Calculated properties

Calculations on a (110) slab of zirconium titanium nitride (ZrTiN2) (space group P4/mmm, No. 123) (thickness t = 4.4 Å) with LDA (remark: doubtful: it includes the strain energy of another functional's geometry) yield a surface energy σ of 1.76 J/m2.

Calculations on TiGeSi(010) (space group Fdd2, No. 43) (thickness t = 8.5 Å) with LDA yield a surface energy σ of 2.07 J/m2.

Calculations on B2 RhSc(110) (thickness t = 9.0 Å) with SCAN (remark: doubtful: it includes the strain energy of another functional's geometry) yield a surface energy σ of 1.80 J/m2.

With MEAM (force field), we obtain for the (010) surface of Pt2Mo-type VNi2 (space group Immm) (7.1 Å film) a surface energy σ of 2.53 J/m2.

With PBE, we obtain for a (110) slab of vanadium(III) nitride (VN) (space group F-43m, No. 216) (thickness t = 7.7 Å) a surface energy σ of 1.47 J/m2.

With PBE, we obtain for D019 SnMg3(0001) (thickness t = 10.4 Å) (remark: doubtful: it includes the strain energy of another functional's geometry) a surface energy σ of 0.51 J/m2.

With PBE, we obtain for a (110) slab of potassium thallium iodide (KTlI2) (space group P4/mmm, No. 123) (thickness t = 9.2 Å) a surface energy σ of 0.10 J/m2.

With r2SCAN+D3(BJ), we obtain for wurtzite magnesium selenide(10-10) (space group P63mc, No. 186) (thickness t = 7.3 Å) (remark: doubtful: it includes the strain energy of another functional's geometry) a surface energy σ of 0.60 J/m2.

With MACE-MPA-0 (machine-learned potential), we obtain for intermetallic In2Al5(11-20) (space group R-3m, No. 166) (thickness t = 6.2 Å) a surface energy σ of 0.49 J/m2.

Calculations on a (001) slab of burnt lime (CaO) (thickness t = 19.4 Å) with PBE yield a surface energy σ of 0.64 J/m2. As measured, CaO (Fm-3m) has a mean surface energy of 1.37 J/m² (powder, 296 K, surface enthalpy from heat of solution, heat of dissolution).

Calculations on the (010) surface of BeCd2SSe2 (space group Imm2) (6.1 Å film) with SCAN (remark: doubtful: it includes the strain energy of another functional's geometry) yield a surface energy σ of 0.49 J/m2.

Calculations on Cd2SSe(11-20) (space group P3m1, No. 156) (thickness t = 6.3 Å) with PBEsol yield a surface energy σ of 0.36 J/m2.

With PET-OMat-S (machine-learned potential), we obtain for intermetallic AlRhCo2(110) (space group Pmmm, No. 47) (thickness t = 8.4 Å) a surface energy σ of 1.56 J/m2.

Calculations on ZnCoOS(11-20) (space group P3m1, No. 156) (thickness t = 6.9 Å) with SevenNet-0 (machine-learned potential) yield a surface energy σ of 0.32 J/m2.

With PET-OMAD-S (machine-learned potential), we obtain for wurtzite aluminium antimonide(10-10) (thickness t = 7.5 Å) a surface energy σ of 0.53 J/m2.

With MS2, we obtain for wurtzite indium monoantimonide(11-20) (space group P63mc, No. 186) (thickness t = 9.4 Å) (remark: doubtful: it includes the strain energy of another functional's geometry) a surface energy σ of 0.40 J/m2.